Calculations on the adsorbed product of the step Sn(NMe2)4 → Sn(NMe2)3* + NMe2* on bare Ge(100), with buckled dimers (p(2×2)) (coverage 0.78 per nm²) with r2SCAN on r2SCAN+rVV10 geometries (remark: the product may have lower forms) yield a shift of the vacuum level by the adsorbate (relative to the adsorbate-free surface) of -1.42 eV.

Calculations on Cd on Sn's site in rutile SnO2 (P42/mnm) (charge -1, spin 1/2, about C2h symmetry, nucleus: Sn with 6 O at 2.06 to 2.07 Å, 4.21 Å from the atom with the most spin, mean of 4 alike) with PBEsol on HSE06 geometries (remark: the isotropic part lacks core polarization) yield an isotropic ¹¹⁹Sn hyperfine coupling a of 14.3 MHz and an axial ¹¹⁹Sn hyperfine coupling b (A∥ = a + 2b) of 0.14 MHz.

With DFT-r2SCAN, we obtain for Au diffusion by exchange with a vacancy in TaN (P-62m, #189) (replacing tantalum, with a tantalum-site vacancy as its partner) a Bader charge of Au (at the transition state) of -0.32 e, a magnetic moment of Au (at the transition state) of 0 μB, a relaxation volume (at the transition state) of 1.4 Å³, a shortest Au-N distance (at the transition state) of 2.10 Å and a shortest Au-Ta distance (at the transition state) of 2.65 Å.

With r2SCAN+rVV10, we obtain for the reaction Si-O + CH3OH → Si-OCH3 + H-O of one molecule with one Si-O bond in Zn2SiO4 in the amorphous state (reacted structure, one 1.65 Å bond chosen as representative, attacked Si (4 O), leaving O (1 Si, 2 Zn, at 90° and 161° to the bond)) (remark: a learned potential made the glass; other bonds change too; the attacked bond doesn't fully break) a Bader charge of the attacked Si of 3.22 e, a Bader charge of the leaving O of -1.42 e, a Bader charge of the molecule's O of -1.34 e and a Bader charge of the transferred H of 0.66 e.